Computed values

crystal, symmetry, theory, result
ZrHfSnTe₆, P3m1, rev-vdW-DF2, elastic constant C33 31.57 GPa; elastic constant C44 8.67 GPa; Poisson's ratio (Hill average) 0.286
AgIn₂AsSe₂, I-4m2, r2SCANh, calculated smallest direct gap 0.591 eV
MoWB4, R3m, LAK, density of states within about 0.4 eV of the Fermi level 0.275 states/eV per atom
FeTi2BiO6, I4mm, r²SCAN, volume 14 Å³ per atom